DLPNO-CCSD(T)/CBS//B3LYP-D4 plus ωB97M-V/SMD solvation gives the reaction H₂O₂ + GeH₂(GeH₃)₂ → H₂O + GeH₂(GeH₃)(OGeH₃) in aqueous solution (undissociated solutes at 1 mol L⁻¹ in pure water, no explicit solvent molecules) (remark: checked against only a few measurements) a ΔG_rxn at 25 °C of -347.4 kJ/mol.